Computed values

LiNi<sub>3</sub>N in Cmcm by r2SCAN -> density 6.55 g/cm³, cohesive energy 4.07 eV/atom, states at Fermi level 0.439 per eV per atom
MgPt<sub>2</sub>ZnSn<sub>2</sub> in I-42d by r²SCAN+rVV10, for the best-conducting or the mean polarisation -> energy of the lowest plasmon for the best-conducting or the mean polarisation 15.07 eV